β-Si3N4 (space group P63/m), interstitial Ir, charge -2, spin 1/2, about C3h symmetry, nucleus: N with 3 Si at 1.73 to 1.75 Å, 5.42 Å from the atom with the most spin, mean of 6 alike by HSE06 (remark: this charge is never the stable one) → principal ¹⁴N hyperfine value (smallest in size) 0.70 MHz, principal ¹⁴N hyperfine value (middle in size) 0.72 MHz, principal ¹⁴N hyperfine value (largest in size) 1.00 MHz, core-polarization part of the isotropic ¹⁴N hyperfine coupling -0.05 MHz
cubic BN, H at an interstitial site adjacent to H at an interstitial site, charge +1, spin 1/2, about C3v symmetry, nucleus: N with 4 B at 1.51 to 1.57 Å, 3.07 Å from the atom with the most spin, mean of 3 alike by HSE06 (remark: this charge is never the stable one) → principal ¹⁴N hyperfine value (smallest in size) 5.86 MHz, principal ¹⁴N hyperfine value (middle in size) 5.88 MHz, principal ¹⁴N hyperfine value (largest in size) 8.39 MHz, core-polarization part of the isotropic ¹⁴N hyperfine coupling -0.60 MHz